Calculated properties

With DFT-LDA, we obtain for the (100) surface of Cs2TiClBr5 in I4mm (3.7 Å thick) an ionization energy of 6.45 eV.

With HSE06 hybrid DFT, we obtain for N substituting for O (NO) (site 2 of 2) in a sheet of MoO2Cl2 (12.5% N substitution) an ionization energy of 8.72 eV.

With DFT (PBEsol), we obtain for the (001) surface of AlP in P42/mnm (11.7 Å film) an ionization energy of 5.60 eV.

Calculations on the (001) surface of KGeTe3 in P-1 (19.6 Å thick) with DFT-LDA yield an ionization energy of 3.97 eV.

With HSE06 hybrid DFT, we obtain for the (010) surface of BiTaO4 in Cm (5.9 Å thick) an ionization energy of 6.29 eV.

With r2SCAN meta-GGA, we obtain for the (11-20) surface of MgAcReO6 in P312 (5.2 Å thick) an ionization energy of 6.43 eV.

With r²SCAN+rVV10, we obtain for the (100) surface of ScTaCo2Bi2 in Pmn2_1 (4.3 Å thick) an ionization energy of 4.14 eV.

With vdW-DF-cx, we obtain for the (100) surface of ordered Si0.5Ge0.5 in Pmma (film thickness: 7.8 Å, termination: H) an ionization energy of 4.54 eV.

Calculations on a 2D slab of SiSe2 in P-4m2 (2L) with LDA+SOC yield an ionization energy of 4.99 eV.

Calculations on the (100) surface of MgPb2S3 in Immm (7.9 Å thick) with r²SCAN+rVV10 yield an ionization energy of 4.75 eV.

Calculations on the (110) surface of Rb3RhH6 in Fm-3m (9.1 Å thick) with r²SCAN+rVV10 yield an ionization energy of 3.81 eV.

With HSE03, we obtain for a 2D slab of CdI2 an ionization energy of 6.91 eV.

With DFT-LDA, we obtain for a 2D slab of ScTaO4 in P2/m (2L) an ionization energy of 8.33 eV.

With HISS+SOC, we obtain for the (11-20) surface of InAsF6 in R-3 (11.4 Å thick) an ionization energy of 8.50 eV.

Calculations on the (11-20) surface of ZnAlSbTe in R3m (6.5 Å thick) with HSE06 hybrid DFT yield an ionization energy of 5.51 eV.

Calculations on Br substituting for Cl (BrCl) in a sheet of Li2HfCl6 (sublattice concentration 1/24) with rMS-RPBEl yield an ionization energy of 7.94 eV.

Calculations on the (010) surface of SrHN in Pnma (9.7 Å thick) with SG4 yield an ionization energy of 2.62 eV.

Calculations on the (010) surface of ordered Cd0.6Zn0.4Se0.4Te0.6 in Imm2 (8.7 Å thick) with HISS yield an ionization energy of 5.94 eV.

With HSE06 hybrid DFT, we obtain for the (010) surface of Pb2SnS3 in Pmmn (12.4 Å thick) an ionization energy of 4.20 eV.

Calculations on the (110) surface of ZrNiCuAl in F-43m (4.3 Å thick) with r²SCAN+rVV10 yield an ionization energy of 4.08 eV.

With DFT-LDA, we obtain for the (11-20) surface of YAgOSe in R-3m (5.9 Å thick) (remark: doubtful: the cells may differ in a second way, such as a distortion that only some of them made, so their differences needn't come from the stated change) an ionization energy of 4.94 eV.

With DFT-LDA, we obtain for the (11-20) surface of ordered Ga0.25Al0.75P0.25Sb0.75 in R3m (6.4 Å thick) an ionization energy of 5.22 eV.

Calculations on the (100) surface of HfO2 in Pbcn (9.8 Å film) with HSE06 hybrid DFT yield an ionization energy of 8.44 eV.

With DFT-LDA, we obtain for the (010) surface of ordered Cd0.2Zn0.8Se0.8Te0.2 in Imm2 (8.2 Å thick) an ionization energy of 5.20 eV.

With r²SCAN+rVV10, we obtain for the (100) surface of ordered In0.5Ga0.5P0.5Sb0.5 in Pmm2 (10.5 Å thick) an ionization energy of 4.63 eV.

With vdW-DF2, we obtain for the (100) surface of In3Al2N2P3 in Imm2 (7.5 Å film) an ionization energy of 5.08 eV.

Calculations on the (100) surface of Cd5OS4 in I-4m2 (8.1 Å thick) with HSE06 hybrid DFT (remark: doubtful: the cells may differ in a second way, such as a distortion that only some of them made, so their differences needn't come from the stated change) yield an ionization energy of 6.36 eV.

Calculations on a 2D slab of YBr3 in R-3 (2L) with rVV10 yield an ionization energy of 7.50 eV.

Calculations on the (100) surface of beta-AgAlO2 (8.0 Å thick) with DFT (PBEsol) yield an ionization energy of 5.56 eV.

Calculations on the (11-20) surface of CdZn2S3 in R3m (5.8 Å thick) with HISS yield an ionization energy of 7.09 eV.

With HISS, we obtain for the (110) surface of HfSeTe in F-43m (11.0 Å thick) an ionization energy of 5.79 eV.

With DFT (PBEsol), we obtain for the (010) surface of InGaNAs in Cm (5.5 Å thick) an ionization energy of 4.87 eV.